With r2SCAN, we obtain for AuAl2 (Fm-3m) (on the lattice of PtAl2) an electronic density of states near the Fermi level (within about 0.2 eV) of 0.280 states/eV per atom and an average band velocity magnitude at EF of 11.37 10⁵ m/s.